First-principles data

According to PET-MAD, harmonic, on a structure that the potential relaxed and DFT didn't, CaAuGaO4 (space group P21/c) has a lowest zone-center optical phonon frequency (MLIP, imaginary shown as negative) of 73 cm⁻¹, an ω<sub>max</sub>(Γ) (MLIP, no LO-TO splitting) of 682 cm⁻¹, a MLIP-predicted frequency of the softest cell-doubling mode (negative for an unstable mode) of 48 cm⁻¹, a wavenumber of the largest imaginary mode from a machine-learned force field (written as negative, 0 if absent) of 0 cm⁻¹, a phonon ω<sub>max</sub> (MLIP) of 687 cm⁻¹ and an average vibrational frequency calculated with a machine-learned force field of 344 cm⁻¹.
At the PET-MAD, harmonic, on a structure that the potential relaxed and DFT didn't level, Ga<sub>2</sub>GeO<sub>5</sub> (space group P2/m) shows a lowest zone-center optical phonon frequency (MLIP, imaginary shown as negative) of 75 cm⁻¹, an ω<sub>max</sub>(Γ) (MLIP, no LO-TO splitting) of 822 cm⁻¹, a MLIP-predicted frequency of the softest cell-doubling mode (negative for an unstable mode) of 44 cm⁻¹, a wavenumber of the largest imaginary mode from a machine-learned force field (written as negative, 0 if absent) of 0 cm⁻¹, a phonon ω<sub>max</sub> (MLIP) of 838 cm⁻¹ and an average vibrational frequency calculated with a machine-learned force field of 409 cm⁻¹.
According to PET-MAD, harmonic, on a structure that the potential relaxed and DFT didn't, Ba2Ir2S5 (space group Pca21) has a lowest zone-center optical phonon frequency (MLIP, imaginary shown as negative) of 13 cm⁻¹, an ω<sub>max</sub>(Γ) (MLIP, no LO-TO splitting) of 451 cm⁻¹, a MLIP-predicted frequency of the softest cell-doubling mode (negative for an unstable mode) of 6 cm⁻¹, a wavenumber of the largest imaginary mode from a machine-learned force field (written as negative, 0 if absent) of 0 cm⁻¹, a phonon ω<sub>max</sub> (MLIP) of 451 cm⁻¹ and an average vibrational frequency calculated with a machine-learned force field of 210 cm⁻¹.
At the PET-MAD, harmonic, on a structure that the potential relaxed and DFT didn't level, Ni<sub>5</sub>B<sub>3</sub> (space group Cmcm) shows a lowest zone-center optical phonon frequency (MLIP, imaginary shown as negative) of 102 cm⁻¹, an ω<sub>max</sub>(Γ) (MLIP, no LO-TO splitting) of 708 cm⁻¹, a MLIP-predicted frequency of the softest cell-doubling mode (negative for an unstable mode) of 53 cm⁻¹, a wavenumber of the largest imaginary mode from a machine-learned force field (written as negative, 0 if absent) of 0 cm⁻¹, a phonon ω<sub>max</sub> (MLIP) of 722 cm⁻¹ and an average vibrational frequency calculated with a machine-learned force field of 326 cm⁻¹.
At the PET-MAD, harmonic, on a structure that the potential relaxed and DFT didn't level, ScRhCu<sub>2</sub> (space group P3) shows a lowest zone-center optical phonon frequency (MLIP, imaginary shown as negative) of 13 cm⁻¹, an ω<sub>max</sub>(Γ) (MLIP, no LO-TO splitting) of 285 cm⁻¹, a MLIP-predicted frequency of the softest cell-doubling mode (negative for an unstable mode) of 7 cm⁻¹, a wavenumber of the largest imaginary mode from a machine-learned force field (written as negative, 0 if absent) of 0 cm⁻¹, a phonon ω<sub>max</sub> (MLIP) of 322 cm⁻¹ and an average vibrational frequency calculated with a machine-learned force field of 169 cm⁻¹.
At the PET-OMat, harmonic, on a structure that the potential relaxed and DFT didn't level, SnRu<sub>2</sub>Se<sub>4</sub> (space group P1) shows a lowest zone-center optical phonon frequency (MLIP, imaginary shown as negative) of -15 cm⁻¹, an ω<sub>max</sub>(Γ) (MLIP, no LO-TO splitting) of 273 cm⁻¹, a MLIP-predicted frequency of the softest cell-doubling mode (negative for an unstable mode) of -27 cm⁻¹, a wavenumber of the largest imaginary mode from a machine-learned force field (written as negative, 0 if absent) of -27 cm⁻¹ and a phonon ω<sub>max</sub> (MLIP) of 275 cm⁻¹.
According to PET-MAD, harmonic, on a structure that the potential relaxed and DFT didn't, Ru<sub>6</sub>Si (space group Cmcm) has a lowest zone-center optical phonon frequency (MLIP, imaginary shown as negative) of 14 cm⁻¹, an ω<sub>max</sub>(Γ) (MLIP, no LO-TO splitting) of 418 cm⁻¹, a MLIP-predicted frequency of the softest cell-doubling mode (negative for an unstable mode) of 7 cm⁻¹, a wavenumber of the largest imaginary mode from a machine-learned force field (written as negative, 0 if absent) of 0 cm⁻¹, a phonon ω<sub>max</sub> (MLIP) of 468 cm⁻¹ and an average vibrational frequency calculated with a machine-learned force field of 199 cm⁻¹.
According to PET-MAD, harmonic, on a structure that the potential relaxed and DFT didn't, Y<sub>3</sub>WN<sub>5</sub> (space group Pnma) has a lowest zone-center optical phonon frequency (MLIP, imaginary shown as negative) of 27 cm⁻¹, an ω<sub>max</sub>(Γ) (MLIP, no LO-TO splitting) of 915 cm⁻¹, a MLIP-predicted frequency of the softest cell-doubling mode (negative for an unstable mode) of 14 cm⁻¹, a wavenumber of the largest imaginary mode from a machine-learned force field (written as negative, 0 if absent) of 0 cm⁻¹, a phonon ω<sub>max</sub> (MLIP) of 917 cm⁻¹ and an average vibrational frequency calculated with a machine-learned force field of 341 cm⁻¹.
According to PET-MAD, harmonic, on a structure that the potential relaxed and DFT didn't, GaTiO<sub>3</sub> (space group P-31m) has a lowest zone-center optical phonon frequency (MLIP, imaginary shown as negative) of -50 cm⁻¹, an ω<sub>max</sub>(Γ) (MLIP, no LO-TO splitting) of 756 cm⁻¹, a MLIP-predicted frequency of the softest cell-doubling mode (negative for an unstable mode) of -50 cm⁻¹, a wavenumber of the largest imaginary mode from a machine-learned force field (written as negative, 0 if absent) of -50 cm⁻¹ and a phonon ω<sub>max</sub> (MLIP) of 772 cm⁻¹.
At the PET-OMat, harmonic, on a structure that the potential relaxed and DFT didn't level, SrY<sub>2</sub>NiO<sub>5</sub> (space group Pnma) shows a lowest zone-center optical phonon frequency (MLIP, imaginary shown as negative) of -77 cm⁻¹, an ω<sub>max</sub>(Γ) (MLIP, no LO-TO splitting) of 612 cm⁻¹, a MLIP-predicted frequency of the softest cell-doubling mode (negative for an unstable mode) of -73 cm⁻¹, a wavenumber of the largest imaginary mode from a machine-learned force field (written as negative, 0 if absent) of -77 cm⁻¹ and a phonon ω<sub>max</sub> (MLIP) of 634 cm⁻¹.
At the PET-OMat, harmonic, on a structure that the potential relaxed and DFT didn't level, HfMn<sub>2</sub>C<sub>2</sub> (space group P-42<sub>1</sub>m) shows a lowest zone-center optical phonon frequency (MLIP, imaginary shown as negative) of 26 cm⁻¹, an ω<sub>max</sub>(Γ) (MLIP, no LO-TO splitting) of 757 cm⁻¹, a MLIP-predicted frequency of the softest cell-doubling mode (negative for an unstable mode) of 11 cm⁻¹, a wavenumber of the largest imaginary mode from a machine-learned force field (written as negative, 0 if absent) of 0 cm⁻¹, a phonon ω<sub>max</sub> (MLIP) of 758 cm⁻¹ and an average vibrational frequency calculated with a machine-learned force field of 342 cm⁻¹.
At the a learned potential, harmonic, on a structure that the potential relaxed and DFT didn't level, Zr3Be3Si2B (space group P-62m) shows a lowest zone-center optical phonon frequency (MLIP, imaginary shown as negative) of 173 cm⁻¹, an ω<sub>max</sub>(Γ) (MLIP, no LO-TO splitting) of 719 cm⁻¹, a MLIP-predicted frequency of the softest cell-doubling mode (negative for an unstable mode) of 134 cm⁻¹, a wavenumber of the largest imaginary mode from a machine-learned force field (written as negative, 0 if absent) of 0 cm⁻¹, a phonon ω<sub>max</sub> (MLIP) of 719 cm⁻¹ and an average vibrational frequency calculated with a machine-learned force field of 378 cm⁻¹.
According to PET-OMat, harmonic, on a structure that the potential relaxed and DFT didn't, Pt<sub>2</sub>Au<sub>2</sub>IrO<sub>5</sub> (space group Pm) has a lowest zone-center optical phonon frequency (MLIP, imaginary shown as negative) of 5 cm⁻¹, an ω<sub>max</sub>(Γ) (MLIP, no LO-TO splitting) of 725 cm⁻¹, a MLIP-predicted frequency of the softest cell-doubling mode (negative for an unstable mode) of -19 cm⁻¹, a wavenumber of the largest imaginary mode from a machine-learned force field (written as negative, 0 if absent) of -19 cm⁻¹ and a phonon ω<sub>max</sub> (MLIP) of 730 cm⁻¹.
According to PET-MAD, harmonic, on a structure that the potential relaxed and DFT didn't, Pb5O4 (space group P4/nmm) has a lowest zone-center optical phonon frequency (MLIP, imaginary shown as negative) of 1 cm⁻¹, an ω<sub>max</sub>(Γ) (MLIP, no LO-TO splitting) of 510 cm⁻¹, a MLIP-predicted frequency of the softest cell-doubling mode (negative for an unstable mode) of -25 cm⁻¹, a wavenumber of the largest imaginary mode from a machine-learned force field (written as negative, 0 if absent) of -25 cm⁻¹ and a phonon ω<sub>max</sub> (MLIP) of 510 cm⁻¹.
At the PET-MAD, harmonic, on a structure that the potential relaxed and DFT didn't level, MoAl<sub>4</sub>C<sub>3</sub> (space group R-3m) shows a lowest zone-center optical phonon frequency (MLIP, imaginary shown as negative) of 59 cm⁻¹, an ω<sub>max</sub>(Γ) (MLIP, no LO-TO splitting) of 860 cm⁻¹, a MLIP-predicted frequency of the softest cell-doubling mode (negative for an unstable mode) of 33 cm⁻¹, a wavenumber of the largest imaginary mode from a machine-learned force field (written as negative, 0 if absent) of 0 cm⁻¹, a phonon ω<sub>max</sub> (MLIP) of 860 cm⁻¹ and an average vibrational frequency calculated with a machine-learned force field of 419 cm⁻¹.
According to PET-MAD, harmonic, on a structure that the potential relaxed and DFT didn't, Cu<sub>2</sub>PtSi (space group Pmmn) has a lowest zone-center optical phonon frequency (MLIP, imaginary shown as negative) of 52 cm⁻¹, an ω<sub>max</sub>(Γ) (MLIP, no LO-TO splitting) of 283 cm⁻¹, a MLIP-predicted frequency of the softest cell-doubling mode (negative for an unstable mode) of -21 cm⁻¹, a wavenumber of the largest imaginary mode from a machine-learned force field (written as negative, 0 if absent) of -21 cm⁻¹ and a phonon ω<sub>max</sub> (MLIP) of 317 cm⁻¹.
At the PET-MAD, harmonic, on a structure that the potential relaxed and DFT didn't level, SrCoO2F (space group P21) shows a lowest zone-center optical phonon frequency (MLIP, imaginary shown as negative) of 43 cm⁻¹, an ω<sub>max</sub>(Γ) (MLIP, no LO-TO splitting) of 652 cm⁻¹, a MLIP-predicted frequency of the softest cell-doubling mode (negative for an unstable mode) of -23 cm⁻¹, a wavenumber of the largest imaginary mode from a machine-learned force field (written as negative, 0 if absent) of -23 cm⁻¹ and a phonon ω<sub>max</sub> (MLIP) of 671 cm⁻¹.
According to PET-MAD, harmonic, on a structure that the potential relaxed and DFT didn't, Sr<sub>2</sub>NiGa<sub>5</sub>Si (space group Cmcm) has a lowest zone-center optical phonon frequency (MLIP, imaginary shown as negative) of 32 cm⁻¹, an ω<sub>max</sub>(Γ) (MLIP, no LO-TO splitting) of 282 cm⁻¹, a MLIP-predicted frequency of the softest cell-doubling mode (negative for an unstable mode) of -37 cm⁻¹, a wavenumber of the largest imaginary mode from a machine-learned force field (written as negative, 0 if absent) of -37 cm⁻¹ and a phonon ω<sub>max</sub> (MLIP) of 282 cm⁻¹.
At the PET-MAD, harmonic, on a structure that the potential relaxed and DFT didn't level, InZr<sub>2</sub>SiN<sub>5</sub> (space group C2/c) shows a lowest zone-center optical phonon frequency (MLIP, imaginary shown as negative) of 78 cm⁻¹, an ω<sub>max</sub>(Γ) (MLIP, no LO-TO splitting) of 917 cm⁻¹, a MLIP-predicted frequency of the softest cell-doubling mode (negative for an unstable mode) of 47 cm⁻¹, a wavenumber of the largest imaginary mode from a machine-learned force field (written as negative, 0 if absent) of 0 cm⁻¹, a phonon ω<sub>max</sub> (MLIP) of 955 cm⁻¹ and an average vibrational frequency calculated with a machine-learned force field of 414 cm⁻¹.
At the PET-MAD, harmonic, on a structure that the potential relaxed and DFT didn't level, Sc2WO5 (space group P21/c) shows a lowest zone-center optical phonon frequency (MLIP, imaginary shown as negative) of 49 cm⁻¹, an ω<sub>max</sub>(Γ) (MLIP, no LO-TO splitting) of 704 cm⁻¹, a MLIP-predicted frequency of the softest cell-doubling mode (negative for an unstable mode) of 22 cm⁻¹, a wavenumber of the largest imaginary mode from a machine-learned force field (written as negative, 0 if absent) of 0 cm⁻¹, a phonon ω<sub>max</sub> (MLIP) of 724 cm⁻¹ and an average vibrational frequency calculated with a machine-learned force field of 369 cm⁻¹.
At the PET-MAD, harmonic, on a structure that the potential relaxed and DFT didn't level, CuGa<sub>2</sub>Si<sub>2</sub> (space group P-3m1) shows a lowest zone-center optical phonon frequency (MLIP, imaginary shown as negative) of 10 cm⁻¹, an ω<sub>max</sub>(Γ) (MLIP, no LO-TO splitting) of 504 cm⁻¹, a MLIP-predicted frequency of the softest cell-doubling mode (negative for an unstable mode) of 4 cm⁻¹, a wavenumber of the largest imaginary mode from a machine-learned force field (written as negative, 0 if absent) of 0 cm⁻¹, a phonon ω<sub>max</sub> (MLIP) of 504 cm⁻¹ and an average vibrational frequency calculated with a machine-learned force field of 218 cm⁻¹.
According to PET-OMat, harmonic, on a structure that the potential relaxed and DFT didn't, GdInO<sub>2</sub> (space group C2/m) has a lowest zone-center optical phonon frequency (MLIP, imaginary shown as negative) of -11 cm⁻¹, an ω<sub>max</sub>(Γ) (MLIP, no LO-TO splitting) of 574 cm⁻¹, a MLIP-predicted frequency of the softest cell-doubling mode (negative for an unstable mode) of -11 cm⁻¹ and a phonon ω<sub>max</sub> (MLIP) of 595 cm⁻¹.
At the PET-OMat, harmonic, on a structure that the potential relaxed and DFT didn't level, Mg2IrO4 (space group C2/m) shows a lowest zone-center optical phonon frequency (MLIP, imaginary shown as negative) of 21 cm⁻¹, an ω<sub>max</sub>(Γ) (MLIP, no LO-TO splitting) of 743 cm⁻¹, a MLIP-predicted frequency of the softest cell-doubling mode (negative for an unstable mode) of 8 cm⁻¹, a wavenumber of the largest imaginary mode from a machine-learned force field (written as negative, 0 if absent) of 0 cm⁻¹, a phonon ω<sub>max</sub> (MLIP) of 743 cm⁻¹ and an average vibrational frequency calculated with a machine-learned force field of 383 cm⁻¹.
At the PET-MAD, harmonic, on a structure that the potential relaxed and DFT didn't level, Sr<sub>2</sub>ZnSeO<sub>6</sub> (space group Fm-3m) shows a lowest zone-center optical phonon frequency (MLIP, imaginary shown as negative) of -66 cm⁻¹, an ω<sub>max</sub>(Γ) (MLIP, no LO-TO splitting) of 726 cm⁻¹, a MLIP-predicted frequency of the softest cell-doubling mode (negative for an unstable mode) of 27 cm⁻¹, a wavenumber of the largest imaginary mode from a machine-learned force field (written as negative, 0 if absent) of -66 cm⁻¹, a phonon ω<sub>max</sub> (MLIP) of 742 cm⁻¹ and a wavenumber of the octahedral tilting phonon calculated with a machine-learned force field (negative when imaginary) of -66 cm⁻¹.
At the a learned potential, harmonic, on a structure that the potential relaxed and DFT didn't level, K4Ag6BaF24 (space group I4) shows a lowest zone-center optical phonon frequency (MLIP, imaginary shown as negative) of -33 cm⁻¹, an ω<sub>max</sub>(Γ) (MLIP, no LO-TO splitting) of 663 cm⁻¹, a MLIP-predicted frequency of the softest cell-doubling mode (negative for an unstable mode) of -33 cm⁻¹, a wavenumber of the largest imaginary mode from a machine-learned force field (written as negative, 0 if absent) of -33 cm⁻¹ and a phonon ω<sub>max</sub> (MLIP) of 663 cm⁻¹.
At the PET-MAD, harmonic, on a structure that the potential relaxed and DFT didn't level, CaIn2O2 (space group P-3m1) shows a lowest zone-center optical phonon frequency (MLIP, imaginary shown as negative) of 29 cm⁻¹, an ω<sub>max</sub>(Γ) (MLIP, no LO-TO splitting) of 478 cm⁻¹, a MLIP-predicted frequency of the softest cell-doubling mode (negative for an unstable mode) of 11 cm⁻¹, a wavenumber of the largest imaginary mode from a machine-learned force field (written as negative, 0 if absent) of 0 cm⁻¹, a phonon ω<sub>max</sub> (MLIP) of 480 cm⁻¹ and an average vibrational frequency calculated with a machine-learned force field of 190 cm⁻¹.
At the PET-OMat, harmonic, on a structure that the potential relaxed and DFT didn't level, Ag<sub>2</sub>IrWO<sub>6</sub> (space group P2/m) shows a lowest zone-center optical phonon frequency (MLIP, imaginary shown as negative) of -66 cm⁻¹, an ω<sub>max</sub>(Γ) (MLIP, no LO-TO splitting) of 871 cm⁻¹, a MLIP-predicted frequency of the softest cell-doubling mode (negative for an unstable mode) of -66 cm⁻¹, a wavenumber of the largest imaginary mode from a machine-learned force field (written as negative, 0 if absent) of -66 cm⁻¹ and a phonon ω<sub>max</sub> (MLIP) of 873 cm⁻¹.
At the PET-MAD, harmonic, on a structure that the potential relaxed and DFT didn't level, Mg3O2Se (space group P4/mmm) shows a lowest zone-center optical phonon frequency (MLIP, imaginary shown as negative) of 16 cm⁻¹, an ω<sub>max</sub>(Γ) (MLIP, no LO-TO splitting) of 664 cm⁻¹, a MLIP-predicted frequency of the softest cell-doubling mode (negative for an unstable mode) of 9 cm⁻¹, a wavenumber of the largest imaginary mode from a machine-learned force field (written as negative, 0 if absent) of 0 cm⁻¹, a phonon ω<sub>max</sub> (MLIP) of 664 cm⁻¹ and an average vibrational frequency calculated with a machine-learned force field of 322 cm⁻¹.
According to PET-MAD, harmonic, on a structure that the potential relaxed and DFT didn't, Ba<sub>2</sub>Mg<sub>3</sub>O<sub>5</sub> (space group Cmcm) has a lowest zone-center optical phonon frequency (MLIP, imaginary shown as negative) of -43 cm⁻¹, an ω<sub>max</sub>(Γ) (MLIP, no LO-TO splitting) of 651 cm⁻¹, a MLIP-predicted frequency of the softest cell-doubling mode (negative for an unstable mode) of -48 cm⁻¹, a wavenumber of the largest imaginary mode from a machine-learned force field (written as negative, 0 if absent) of -48 cm⁻¹ and a phonon ω<sub>max</sub> (MLIP) of 663 cm⁻¹.
At the PET-MAD, harmonic, on a structure that the potential relaxed and DFT didn't level, Nb<sub>4</sub>Si<sub>3</sub> (space group C2/c) shows a lowest zone-center optical phonon frequency (MLIP, imaginary shown as negative) of 67 cm⁻¹, an ω<sub>max</sub>(Γ) (MLIP, no LO-TO splitting) of 466 cm⁻¹, a MLIP-predicted frequency of the softest cell-doubling mode (negative for an unstable mode) of 33 cm⁻¹, a wavenumber of the largest imaginary mode from a machine-learned force field (written as negative, 0 if absent) of 0 cm⁻¹, a phonon ω<sub>max</sub> (MLIP) of 467 cm⁻¹ and an average vibrational frequency calculated with a machine-learned force field of 244 cm⁻¹.
According to PET-MAD, harmonic, on a structure that the potential relaxed and DFT didn't, BiScSnO5 (space group P21/c) has a lowest zone-center optical phonon frequency (MLIP, imaginary shown as negative) of 65 cm⁻¹, an ω<sub>max</sub>(Γ) (MLIP, no LO-TO splitting) of 692 cm⁻¹, a MLIP-predicted frequency of the softest cell-doubling mode (negative for an unstable mode) of 44 cm⁻¹, a wavenumber of the largest imaginary mode from a machine-learned force field (written as negative, 0 if absent) of 0 cm⁻¹, a phonon ω<sub>max</sub> (MLIP) of 720 cm⁻¹ and an average vibrational frequency calculated with a machine-learned force field of 331 cm⁻¹.
According to PET-MAD, harmonic, on a structure that the potential relaxed and DFT didn't, Sr2Y2O5 (space group Pbam) has a lowest zone-center optical phonon frequency (MLIP, imaginary shown as negative) of 55 cm⁻¹, an ω<sub>max</sub>(Γ) (MLIP, no LO-TO splitting) of 584 cm⁻¹, a MLIP-predicted frequency of the softest cell-doubling mode (negative for an unstable mode) of 33 cm⁻¹, a wavenumber of the largest imaginary mode from a machine-learned force field (written as negative, 0 if absent) of 0 cm⁻¹, a phonon ω<sub>max</sub> (MLIP) of 593 cm⁻¹ and an average vibrational frequency calculated with a machine-learned force field of 272 cm⁻¹.